DFT results

Calculations on trigonal AsGa₆NP₄ (P3m1) with GGA-PBEsol yield a volume per atom of 19.0 Å³/atom. With MACE-MPA-0 (machine-learned potential), we obtain for tetragonal Co₅FeZn₂ (I4/mmm) a K_0 of 175 GPa. Calculations on hexagonal Al₆SrZn₄ (P6̄m2) with MACE-MPA-0 (machine-learned potential) yield a volume per atom of 17.9 Å³/atom. Calculations on orthorhombic Cu₂GeHgSe₂Te₂ (Amm2) with PET-MAD-S 1.6 (machine-learned potential) yield a Hill shear modulus of 21.40 GPa, a Hill Young's modulus E_H of 56.76 GPa, a max. Γ phonon freq. (computed cell) of 243.6 cm-1, an energy relative to the Fmm2 ordering of 0.163 meV/atom, a ν_H of 0.326 and a longitudinal sound velocity v_l (polycrystalline) of 3.571 km/s. With MACE-MPA-0 (machine-learned potential), we obtain for Ru4PtNi (Pm) a min. optical phonon freq. at Γ (imag. as negative) of 91.19 cm-1. Calculations on orthorhombic As₂GeTi₄Zr₂ (Amm2) (at 4.5 GPa) with WC yield an electronic density of states near the Fermi level (within about 0.2 eV) of 0.532 states/eV per atom. Calculations on orthorhombic Al₂CoNbNi₂ (Pmma) with GGA-PBEsol yield an electronic density of states near the Fermi level (within about 0.4 eV) of 0.662 states/eV per atom. With MACE-MPA-0 (machine-learned potential), we obtain for orthorhombic Ru₃ScZr₂ (Immm) a min. optical phonon freq. at Γ (imag. as negative) of -43.07 cm-1.